First-principles data

Rb4AuO4 in I4/m by r2SCAN meta-GGA → electric field gradient Vzz at Au 7.30 ×10²¹ V/m², asymmetry parameter η of the Au EFG tensor 0.00
P-4m2 AlInAs2(001) [zincblende (100)] on P6/mmm Li3N(10-10) by r²SCAN+rVV10 → ideal work of separation 1.71 J m⁻², smallest cross-interface atomic separation 1.80 Å, dipole potential step across the interface 2.02 eV
NpAuGa in P63/mmc by r2SCAN meta-GGA → electric field gradient Vzz at Au 33.0 ×10²¹ V/m², asymmetry parameter η of the Au EFG tensor 0.04, magnitude of the Au quadrupole coupling constant 436 MHz, max. NQR freq. (Au) 218 MHz
AlPSe₄ in P-42c, p-type transport by HSE06 with spin–orbit coupling → thermopower at room temperature for a doping level of 1e+18 cm⁻³ 480 μV/K, thermopower at room temperature for a doping level of 1e+19 cm⁻³ 285 μV/K, thermopower at room temperature for a doping level of 1e+20 cm⁻³ 120 μV/K, thermopower at room temperature for a doping level of 1e+21 cm⁻³ 63 μV/K
rutile SnO₂ in P4₂/mnm, Sn self-interstitial by r²SCAN with HSE06 band edges (remark: further charges may be stable) → (+/0) CTL above the VBM 2.81 eV
Co3MnTe4 in P-43m by r²SCAN with spin–orbit coupling → m_orb(Mn) for M ∥ [110] 0.048 μ_B, m_orb(Te) for M ∥ [110] 0.008 μ_B, m_orb(Mn) for M ∥ [1 −1 0] 0.049 μ_B, m_orb(Te) for M ∥ [1 −1 0] 0.007 μ_B
Sm2Mo2C3 in C2/m by r2SCAN meta-GGA → ΔEf -0.36 eV atom⁻¹
Ag₂IrF₆ in P4₂/mnm, iridium-193 Mössbauer spectra by r2SCAN meta-GGA → ΔEQ(Ir) -6.85 mm/s, electric field gradient Vzz at Ir -44.2 ×10²¹ V/m², asymmetry parameter η of the Ir EFG tensor 0.19
Cs₂NbAt₂Br₄ in I4/mmm by r²SCAN+rVV10 → electric field gradient Vzz at Cs 2.27 ×10²¹ V/m², asymmetry parameter η of the Cs EFG tensor 0.58, magnitude of the Cs quadrupole coupling constant 0.188 MHz, max. NQR freq. (Cs) 0.039 MHz, electric field gradient Vzz at Nb 11.1 ×10²¹ V/m², asymmetry parameter η of the Nb EFG tensor 0.39
Sr₃SbO₆ in R-3 by r2SCAN meta-GGA → Curie temperature (Tc) 76 K, Dsw 449 meV Å², exchange stiffness constant Aex 1.2 pJ/m
ZnWO₃F₂ in Cmcm, antisite W on the Zn sublattice by r²SCAN with HSE06 band edges (remark: further charges may be stable) → (4+/3+) CTL above the VBM 2.98 eV, (4+/3+) CTL below the CBM 2.06 eV, (3+/2+) CTL above the VBM 3.62 eV, (3+/2+) CTL below the CBM 1.42 eV, (2+/+) CTL above the VBM 3.86 eV, (2+/+) CTL below the CBM 1.18 eV
CaMg3O4 in Pmmm by r2SCAN meta-GGA → polaron effective mass mp* (holes) 6.9 m_e
Pd₅Pt₂Ga₃ in C2/m by r2SCAN meta-GGA → electric field gradient Vzz at Pt -10.8 ×10²¹ V/m², asymmetry parameter η of the Pt EFG tensor 0.13
LaIrAsO in P4/nmm by r2SCAN meta-GGA → magnitude of the Ir quadrupole coupling constant 57.1 MHz, max. NQR freq. (Ir) 28.6 MHz
Fd-3m C(100) on P63/mmc MoTe2(0001) by r²SCAN+rVV10 → dipole potential step across the interface 0.58 eV
Ca₅Ga₂Sb₆ in Pbam, p-type transport by r²SCAN with spin–orbit coupling (remark: The undoped crystal's own electrons and holes change the coefficient by 10 μV/K or more up to 10¹⁹ per cm³ at 300 K, up to 10²⁰ at 600 K and up to 10²⁰ at 900 K, and the second set's often at heavier doping and lower temperature too. Those values, of which some even have their sign reversed, hang on the gap, and on giving electrons and holes the same relaxation time. r2SCAN usually makes a gap too narrow. HSE06 gives these bands a gap of 0.30 eV) → thermopower at room temperature for a doping level of 1e+18 cm⁻³ 3 μV/K, thermopower at room temperature for a doping level of 1e+21 cm⁻³ 8 μV/K